Calculated properties

Crystal; System; Functional; Remark; Result
Si-terminated fluorite NiSi2(111) with a flat, clean surface; cut with its top layer 0.78 Å above the next (Ni) layer, 151 Å² surface cell; LAK + Boltzmann transport; the same calculation in r2SCAN missed its lab check on pure metals; "diffuse scattering fraction 1 - p (0 for specular scattering) 0.510; slope of film resistivity versus inverse thickness per surface, thick-film limit 15.99 μΩ cm nm; degree of diffuse electron scattering 1 - p without relaxation (0 when purely specular) 0.512; slope of film resistivity versus inverse thickness per surface, thick-film limit, if surface scattering were fully diffuse 31.33 μΩ cm nm"
Al-terminated CsCl-type NiAl(100) with 7.6 O atoms per nm², deposited at random and annealed; average of 2 samples, 131 Å² surface supercell; LAK + Boltzmann transport; the same calculation in r2SCAN missed its lab check on pure metals; "diffuse scattering fraction 1 - p (0 for specular scattering) 0.761; slope of film resistivity versus inverse thickness per surface, thick-film limit 8.59 μΩ cm nm"
fcc Ir(100) with one adsorbed Ta atom per cell; 118 Å² surface cell; r2SCAN + Boltzmann transport; this method missed its lab check; "diffuse scattering fraction 1 - p (0 for specular scattering) 0.450; slope of film resistivity versus inverse thickness per surface, thick-film limit 3.34 μΩ cm nm; σ_diff per defect 21.7 Å²; defect contribution to resistivity times film thickness, relative to the clean surface and normalized to 1 defect/nm² 1.61 μΩ cm nm"
hcp Ru(10-10) roughened by 0.5 monolayer of its own atoms on random lattice sites; mean of 2 samples, cut with its top layer 0.78 Å above the next, 92 Å² surface cell; r2SCAN + Boltzmann transport; this method missed its lab check; "diffuse scattering fraction 1 - p (0 for specular scattering) 0.833; (ρ_film − ρ0)·t/2 for a thick film with two identical surfaces, averaged over current directions 5.63 μΩ cm nm; surface-scattering contribution to the resistivity–thickness product per surface, thick-film limit, current along [1-210] 7.77 μΩ cm nm; surface-scattering contribution to the resistivity–thickness product per surface, thick-film limit, current along [0001] 3.50 μΩ cm nm"
Ti-terminated L10 TiAl(001) with a flat, clean surface; primitive surface cell; PBEsol + Boltzmann transport; "the same calculation in r2SCAN missed its lab check on pure metals; a lower electronic state was found but not used"; "diffuse scattering fraction 1 - p (0 for specular scattering) 0.021; slope of film resistivity versus inverse thickness per surface, thick-film limit 0.24 μΩ cm nm; degree of diffuse electron scattering 1 - p without relaxation (0 when purely specular) 0.026; slope of film resistivity versus inverse thickness per surface, thick-film limit, if surface scattering were fully diffuse 11.65 μΩ cm nm"
C54 TiSi2(001) with a flat, clean surface; primitive surface cell, with a the shortest axis and c the longest; LAK + Boltzmann transport; "the same calculation in r2SCAN missed its lab check on pure metals; the bare face reconstructs in a wider cell"; "diffuse scattering fraction 1 - p (0 for specular scattering) 0.090; (ρ_film − ρ0)·t/2 for a thick film with two identical surfaces, averaged over current directions 1.48 μΩ cm nm; surface-scattering contribution to the resistivity–thickness product per surface, thick-film limit, current along [100] 1.03 μΩ cm nm; surface-scattering contribution to the resistivity–thickness product per surface, thick-film limit, current along [010] 1.93 μΩ cm nm; degree of diffuse electron scattering 1 - p without relaxation (0 when purely specular) 0.079; slope of film resistivity versus inverse thickness per surface, thick-film limit, if surface scattering were fully diffuse 16.36 μΩ cm nm"
bcc Mo(321) with a flat, clean surface; primitive surface cell; LAK + Boltzmann transport; the same calculation in r2SCAN missed its lab check; "diffuse scattering fraction 1 - p (0 for specular scattering) 0.605; (ρ_film − ρ0)·t/2 for a thick film with two identical surfaces, averaged over current directions 7.06 μΩ cm nm; surface-scattering contribution to the resistivity–thickness product per surface, thick-film limit, current along [1-1-1] 4.68 μΩ cm nm; surface-scattering contribution to the resistivity–thickness product per surface, thick-film limit, current along [1-45] 9.43 μΩ cm nm; degree of diffuse electron scattering 1 - p without relaxation (0 when purely specular) 0.597; slope of film resistivity versus inverse thickness per surface, thick-film limit, if surface scattering were fully diffuse 11.68 μΩ cm nm"
O-covered fcc Rh(110), 8.2 O atoms nm⁻², random deposition followed by annealing; average of 2 samples, 123 Å² surface supercell; r2SCAN + Boltzmann transport; this method missed its lab check; "diffuse scattering fraction 1 - p (0 for specular scattering) 0.893; (ρ_film − ρ0)·t/2 for a thick film with two identical surfaces, averaged over current directions 5.33 μΩ cm nm; surface-scattering contribution to the resistivity–thickness product per surface, thick-film limit, current along [1-10] 3.86 μΩ cm nm; surface-scattering contribution to the resistivity–thickness product per surface, thick-film limit, current along [001] 6.81 μΩ cm nm"
Al-terminated θ-CuAl2(110) with 16.0 O atoms per nm², deposited at random and annealed; mean of 2 samples, cut with its top layer 1.35 Å above the next (Al) layer, termination variant 1, 163 Å² surface cell; PBEsol + Boltzmann transport; the same calculation in r2SCAN missed its lab check on pure metals; "diffuse scattering fraction 1 - p (0 for specular scattering) 0.702; (ρ_film − ρ0)·t/2 for a thick film with two identical surfaces, averaged over current directions 8.77 μΩ cm nm; surface-scattering contribution to the resistivity–thickness product per surface, thick-film limit, current along [001] 8.49 μΩ cm nm; surface-scattering contribution to the resistivity–thickness product per surface, thick-film limit, current along [1-10] 9.03 μΩ cm nm"
A15-type Mo3Si(100) with mixed Mo/Si termination and a single O adatom per supercell; 95 Å² surface supercell; PBEsol + Boltzmann transport; the same calculation in r2SCAN missed its lab check on pure metals; "diffuse scattering fraction 1 - p (0 for specular scattering) 0.369; (ρ_film − ρ0)·t/2 for a thick film with two identical surfaces, averaged over current directions 7.33 μΩ cm nm; Δρ·d per surface (thick-film limit, current along the less resistive of two orthogonal surface axes) 7.13 μΩ cm nm; resistivity increase times film thickness per surface in the thick-film limit, for current along the more resistive of two perpendicular surface axes 7.52 μΩ cm nm; σ_diff per defect 23.8 Å²; defect contribution to resistivity times film thickness, relative to the clean surface and normalized to 1 defect/nm² 4.73 μΩ cm nm"
Al/Cu(100) interface with fcc Cu and a thin melt-quenched Al layer; layer loading 26 atoms per square nanometre, mean of 2 model structures, 102 Å² cell in plane; r2SCAN + Boltzmann transport; "this method missed its lab check; a learned potential made the layer; so thin a layer can crystallize, which makes the result depend on the cell"; "diffuse scattering fraction 1 - p (0 for specular scattering) 0.387; slope of film resistivity versus inverse thickness per surface, thick-film limit 4.42 μΩ cm nm"
O-covered fcc Al(111), 8.1 O atoms nm⁻², random deposition followed by annealing; average of 2 samples, 111 Å² surface supercell; LAK + Boltzmann transport; the same calculation in r2SCAN missed its lab check; "diffuse scattering fraction 1 - p (0 for specular scattering) 0.918; slope of film resistivity versus inverse thickness per surface, thick-film limit 8.88 μΩ cm nm"